The Fe(C) defect in 3C-SiC was studied in HSE06, where its nearest-neighbour Fe–Si distance, charge state 0 equals 2.05 angstrom and its Δr(Fe) from the lattice site, q = 0 equals 1.19 angstrom. Within r2SCAN, the Feᵢ defect in zincblende GeSi is found to have a nearest-neighbour Fe–Si distance, charge state +1 of 2.41 angstrom. Within r2SCAN, the Feᵢ defect in Si is found to have a nearest-neighbour Fe–Si distance, charge state +1 of 2.39 angstrom.